SrScNi (space group Cmcm) by r²SCAN => bulk modulus B 33 GPa
Au2 Bi1 Tb5 (space group I4/mcm) by r²SCAN => bulk modulus B 66 GPa
Hf4Fe3Cu (space group P4/mmm) by r²SCAN => bulk modulus B 143 GPa
Ir3 Sn4 (space group Pnma) by PBEsol => bulk modulus B 145 GPa
yavapaiite-type BaGe(PO4)2 (space group C2/m) by r2SCAN+rVV10 => bulk modulus B 84 GPa
cubic Laves phase GdNi2 by r²SCAN => bulk modulus B 125 GPa
Ag1 Hf7 O16 (space group P1) by r²SCAN => bulk modulus B 208 GPa
Rb2PtAs2 (space group Cmcm) by r2SCAN+rVV10 => bulk modulus B 24 GPa
NASICON-type Nb2(PO4)3 by r2SCAN+rVV10 => bulk modulus B 77 GPa
Na1 O9 Sr2 Ta3 (space group P-3m1) by r2SCAN+rVV10 => bulk modulus B 209 GPa
Hg1 P1 Sb1 (space group P3m1) by r2SCAN+D4 => bulk modulus B 22 GPa
Pd1 Y1 (space group Cmcm) by r²SCAN => bulk modulus B 89 GPa
Ti4CN3 (space group R-3m) by PBEsol => bulk modulus B 293 GPa
sulvanite-type Cu3NbTe4 by r2SCAN+rVV10 => bulk modulus B 61 GPa
Au1 Hf1 Ni1 (space group Pnma) by r²SCAN => bulk modulus B 175 GPa
As1 Sb1 Se3 (space group P21/c) by r²SCAN => bulk modulus B 14 GPa